DFT results

| Crystal | Symmetry | Case | Theory | Result |
|---|---|---|---|---|
| monoclinic Mn₂FeS₄ | Cm | neutral Feᵢ, supercell of 28 atoms | r2SCAN meta-GGA | DOS within ~0.4 eV of E_F 0.446 states/eV per atom; spin polarization near E_F -4.70 %; total spin magnetic moment of the cell 4.666 μB; maximum local spin moment 3.989 μB |
| La2YPt2 | P4/mbm | - | v2-sregTM | DOS within ~0.4 eV of E_F 0.977 states/eV per atom |
| monoclinic Y₄PSe₂S | P2/m | As_P, substitution level 1/4 | r²SCAN+D3(BJ) | DOS within ~0.4 eV of E_F 0.363 states/eV per atom |
| YTiAu6 | Pmm2 | - | r2SCAN meta-GGA | DOS within ~0.4 eV of E_F 0.478 states/eV per atom |
| hexagonal Pt₄SrB | P6/mmm | neutral v_Pt (6-fold site), supercell of 36 atoms | r2SCAN meta-GGA | DOS within ~0.4 eV of E_F 0.453 states/eV per atom |
| tetragonal AgCoZr₄ | P4/mmm | neutral v_Ag, supercell of 24 atoms | r2SCAN meta-GGA | DOS within ~0.4 eV of E_F 0.695 states/eV per atom; spin polarization near E_F -3.15 %; total spin magnetic moment of the cell 4.399 μB; maximum local spin moment 1.518 μB |
| hexagonal InCuSc | P6₃/mmc | neutral v_In, supercell of 36 atoms | r²SCAN+SOC | DOS within ~0.4 eV of E_F 0.597 states/eV per atom |
| rhombohedral GaY₈Se₄S₃ | R3̄m | Cl_Se (site 2 of 2), substitution level 1/8 | r2SCAN meta-GGA | DOS within ~0.4 eV of E_F 0.350 states/eV per atom |